1. quadruple perovskite YCu3Mn4O12: r²SCAN+U (remark: without scattering by electrons or spins; metallic, and in good metals electrons carry most of the heat; the lattice part leaves out scattering by electrons, so may be too high) r2SCAN+U phonon thermal conductivity in the a direction at 300 K from Boltzmann transport theory 10.24 W/m-K, lattice contribution to the thermal conductivity along b at 300 K (Peierls–Boltzmann equation, r2SCAN with a Hubbard U correction) 10.24 W/m-K, c-axis lattice thermal conductivity at 300 K from the Boltzmann transport equation with r2SCAN+U 10.24 W/m-K, r2SCAN+U Boltzmann-transport lattice thermal conductivity κl along the highest-κ direction at 300 K 10.24 W/m-K, average κL at 300 K without isotope scattering (r2SCAN+U, phonon BTE) 10.31 W/m-K
2. nickel(II) sulfate (space group Cmcm, #63): r²SCAN+U+rVV10 bulk elastic modulus 99 GPa
3. BaCu2O2 (space group I41/amd, #141): a fit to the RPA's screening (on r²SCAN's bands) range-separation parameter 1.31 Å⁻¹
4. TaPd2 (space group Immm): r²SCAN degree of cancellation of the positive thermal expansivity contribution by negative-γ phonon modes at T = 300 K (r2SCAN meta-GGA) 0.00 %, αV/3 at 300 K (r2SCAN, full QHA) 9.9 ×10⁻⁶ K⁻¹
5. (101)-oriented BaIrIn6 surface (space group P4/mmm, #123): r²SCAN surface energy per unit area 0.71 J/m²
6. SnSb2Te4 (space group R-3m, #166): vdW-DF-cx mass density 6.52 g/cc, formation energy with respect to competing phases 2 meV atom⁻¹, density of states at the Fermi level 0.00 per eV per atom; vs expt.: density 6.493 g/cm³ (trigonal, calculated from lattice parameters)
7. Bi10Se3 (space group R-3m, #166): r²SCAN+rVV10 bulk elastic modulus 37 GPa
8. Cd3O2S (space group Cc, #9): r²SCAN bulk elastic modulus 88 GPa